First-principles data

* N occupying the oxygen site in amorphous 10:1:1 In-Ga-Zn oxide, threefold O site in the pristine host, with Ga at 1.84 Å and In at 2.04 and 2.14 Å: hybrid DFT (HSE06) (remark: a learned potential made the glass; not checked against measurements, and a related check on crystals missed; a single hole may be bound too weakly; one site in one model) E_c − ε(1+/0) 0.52 eV, E_c − ε(0/1-) 0.68 eV, ε(1+/0) − E_v 1.49 eV, ε(0/1-) − E_v 1.33 eV
* Al(CH2CHCH2)I adsorbed on Al/Ir-terminated IrAl(110): rev-vdW-DF2 d_min(Al–Ir), adsorbate Al to surface Ir 2.51 angstrom, shortest bond between an Al atom of the adsorbate and an Al atom of the surface 2.67 angstrom, d_min(C–Ir), adsorbate C to surface Ir 2.20 angstrom, r_max(C–C), adsorbate-internal bonds 1.51 angstrom, d(Al–C) in the adsorbate 2.08 angstrom, d(Al–I) in the adsorbate 2.54 angstrom
* dissociation of aqueous [Zr(H3SiO4)(OH)3(H2O)2] into H⁺ and [Zr(H3SiO4)(OH)4(H2O)]⁻, ligand, in any protonation state: silicate: PBE0-D3(BJ)/SMD//B3LYP-D4 with no outer waters and a literature proton hydration energy (remark: the same calculation in ωB97M-V/SMD missed its lab check; the method's mean absolute error on like measurements is 4.1 log units) −log K_a at 25 °C 10.3
* WO3 (P2_1/c, monoclinic), Na interstitial defect (Na_i), Δμ_i = 0 for all elements, relative to the elemental phases: hybrid DFT (HSE06) (remark: a lower state may be missing; not checked against measurements) formation energy with the Fermi level at midgap -3.55 eV, q minimizing the formation energy E_f(q) at E_F = E_g/2 above the VBM 1 e, E_form at the VBM (q = +1) -5.11 eV, E_form at the VBM (q = 0) -2.13 eV